At the DFT-HSE06 level, In4AsP3 (Pm-3m, cubic) shows a compression modulus of 83 GPa. At the r²SCAN+SOC level, CaMn2Bi2 (P-3m1, trigonal) (remark: not the ground state) shows a net spin moment of 1.96 μ_B/atom. According to LDA+U, La2CCl2 (P-3m1, trigonal) has a hole effective mass mh* harmonically averaged over directions of 1.988 m0. At the DFT-r2SCAN level, Ga3AlN4 (R3m, rhombohedral) shows a lowest optical-branch frequency at the BZ center (negative for an imaginary mode) of 107.8 cm^-1.